Simulation summary

1. GeSi3C3Sn (P3m1), +1.6% uniaxial strain along [11-20], other dimensions held: GFN1-xTB (tight binding) theoretical band gap 0.00 eV
2. rhombohedral PbMgSe2 (R-3m, No. 166), under 1 GPa: r²SCAN hole eff. mass (directional harmonic avg.) 0.279 m_e
3. trigonal HfWSe2Te2 (P3m1, No. 156): r²SCAN+rVV10 average volume per atom 25.4 Å³/atom
4. monoclinic WZr3Si4 (Pm, No. 6): PBE density 7.067 g/cm^3, mean nearest-neighbour (NN) spacing 2.568 Å, lattice constant a 5.196 Å, unit-cell edge length b 3.803 Å, length of lattice vector c 6.777 Å, β (conventional cell) 91.28 °